Computed values

- amorphous HfO2 with 6.7 OH per nm², reaction O-H* + HfCp(OMe)3 → O-Hf(OMe)3* + CpH (HfCp(OMe)3 = (cyclopentadienyl)trimethoxohafnium) at a full inhibitor layer of butanethiol (bound by BuSH + OH* → C4H9S* + H2O; 3.3 per nm²), less one molecule per cell,, 1.19 nm² cell, gas at 10 Pa: transition-state theory on rev-vdW-DF2//r2SCAN+rVV10 (remark: not checked against measurements; one patch of a glass that a learned potential made; with estimated vibrations) base-10 logarithm of the per-site net rate in s⁻¹ at 150 °C, assuming no competing reactions -7.5, base-10 logarithm of the per-site net rate in s⁻¹ at 250 °C, assuming no competing reactions -7.5, base-10 logarithm of the per-site net rate in s⁻¹ at 350 °C, assuming no competing reactions -7.4
- methylated amorphous SiO$_{2}$ with 2.8 Si-CH$_{3}$/nm² and 1.4 OH/nm² (model of SiOCH), reaction O-[C3H9Si]* + TiI4 → O-TiI3* + [C3H9Si]I at a full inhibitor layer of (dimethylamino)trimethylsilane (bound by SiMe3(NMe2) + H* → SiC3H9* + C2H7N; 0.7 per nm²), 1.45 nm² slab cell, gas phase at 10 Pa: transition-state theory on r2SCAN+rVV10 (remark: not checked against measurements; one patch of a glass that a learned potential made; the slab may have a lower form; with estimated vibrations) base-10 logarithm of the per-site net rate in s⁻¹ at 250 °C, assuming no competing reactions -16.0, base-10 logarithm of the per-site net rate in s⁻¹ at 400 °C, assuming no competing reactions -12.5, base-10 logarithm of the per-site net rate in s⁻¹ at 550 °C, assuming no competing reactions -10.3
- bare Cu(111), reaction Ru(tmm)(CO)3 → Ru(CO)3* + tmm* (Ru(tmm)(CO)3 = tricarbonyl(trimethylenemethane)ruthenium) at a full inhibitor layer of 2,2,6,6-tetramethyl-3,5-heptanedione (enol) (bound by Hthd → C11H19O2* + ½ H2; 1.3 per nm²), 1.48 nm² cell, gas at 10 Pa: transition-state theory on r2SCAN+rVV10 (remark: not checked against measurements; a higher saddle may lie on the way; from a constrained structure, not a true saddle; the inhibitors move aside, over an unknown barrier; the product can fall back, so it assumes a further step that takes 1 s; the top may be a constrained point on the way into the layer; with estimated vibrations) base-10 logarithm of the per-site net rate in s⁻¹ at 150 °C, assuming no competing reactions 1.9, base-10 logarithm of the per-site net rate in s⁻¹ at 250 °C, assuming no competing reactions -0.1, base-10 logarithm of the per-site net rate in s⁻¹ at 350 °C, assuming no competing reactions -2.1
- bare W(110), reaction [C5H14NSi]* + Y(MeCp)3 → MeCp* + [C5H14NSi]Y(MeCp)2* (Y(MeCp)3 = tris(methylcyclopentadienyl)yttrium) at a full inhibitor layer of (dimethylamino)trimethylsilane (bound by SiMe3(NMe2) → SiC5H14N* + ½ H2; 2.0 per nm²), 1.48 nm² cell, gas at 10 Pa: transition-state theory on optB88-vdW//r2SCAN+rVV10 (remark: not checked against measurements; from a constrained structure, not a true saddle; the product can fall back, so it assumes a further step that takes 1 s; with estimated vibrations) base-10 logarithm of the per-site net rate in s⁻¹ at 150 °C, assuming no competing reactions -20.0, base-10 logarithm of the per-site net rate in s⁻¹ at 250 °C, assuming no competing reactions -19.4, base-10 logarithm of the per-site net rate in s⁻¹ at 350 °C, assuming no competing reactions -18.9
- clean ruthenium (0001) surface, reaction HfCp2Me2 → Hf(C5H5)Me2* + C5H5* (HfCp2Me2 = bis(cyclopentadienyl)dimethylhafnium) at a full inhibitor layer of butanethiol (bound by BuSH → C4H9S* + ½ H2; 5.7 per nm²), 1.57 nm² slab cell, gas phase at 10 Pa: transition-state theory on r2SCAN+rVV10 (remark: not checked against measurements; a surface atom is drawn up, over an unknown barrier; from a constrained structure, not a true saddle; the final products' energy is unknown; with estimated vibrations) base-10 logarithm of the per-site net rate in s⁻¹ at 150 °C, assuming no competing reactions -74.4, base-10 logarithm of the per-site net rate in s⁻¹ at 250 °C, assuming no competing reactions -60.9, base-10 logarithm of the per-site net rate in s⁻¹ at 350 °C, assuming no competing reactions -51.6
- TiN (100), bare, reaction [C4H9S]* + ZrCl4 → Cl* + [C4H9S]ZrCl3 at a full inhibitor layer of butanethiol (bound by BuSH → C4H9S* + ½ H2; 5.6 per nm²), 1.78 nm² slab cell, gas phase at 10 Pa: transition-state theory on optB88-vdW//r2SCAN+rVV10 (remark: not checked against measurements; from a constrained structure, not a true saddle; in the adsorbed product the ligand only bridges to the surface; other bonds change too; the reference layer relaxed to a lower form; the top may be a constrained point on the way into the layer; with estimated vibrations) base-10 logarithm of the per-site net rate in s⁻¹ at 150 °C, assuming no competing reactions -30.5, base-10 logarithm of the per-site net rate in s⁻¹ at 250 °C, assuming no competing reactions -24.9, base-10 logarithm of the per-site net rate in s⁻¹ at 350 °C, assuming no competing reactions -21.1